Simulation summary

Formula	Case	Theory	Remark	Formation energy relative to H2(g) [eV]
hydrogen adatom on (CH3)3CN-precovered molybdenum (321) (3.0 × 10¹⁴ (CH3)3CN per cm²)	1.67 nm² cell	r2SCAN+rVV10//rev-vdW-DF2	the same calculation in rev-vdW-DF2 missed its lab check on clean surfaces; the layer has a lower arrangement that the search missed; the search may have missed a lower arrangement of the layer	-0.98